Within PBE0-D3(BJ)//ωB97X-D3(BJ), the gas-phase electron-impact dissociative ionization e + Al(O$_{2}$CH)$_{3}$ → Al(O$_{2}$CH)$_{2}$⁺ + O$_{2}$CH + 2e (remark: not checked against measurements) is found to have a thermochemical threshold at 0 K of 11.90 eV.
the gas-phase dissociative ionization e⁻ + Si(NMe2)2(OEt) → Si(NMe2)(OEt)⁺ + NMe2 + 2 e⁻ was studied in r2SCAN-D4//ωB97X-D3(BJ) (remark: not checked against measurements), where its thermochemical threshold at 0 K equals 9.58 eV.
Within r2SCAN-D4//ωB97X-D3(BJ), the gas-phase electron-impact dissociative ionization S$_{3}$ + e⁻ → S⁺ + S$_{2}$ + 2e⁻ (parent molecule: trisulfur) (remark: not checked against measurements) is found to have a thermochemical threshold at 0 K of 13.04 eV.
Within ωB97M-V//ωB97X-D3(BJ), the gas-phase dissociative electron attachment e⁻ + Fe(CO)3(NMe3) → Fe(CO)3⁻ + NMe3 (remark: not checked against measurements; a ground state's spin is unsure) is found to have a thermochemical threshold at 0 K of -0.02 eV.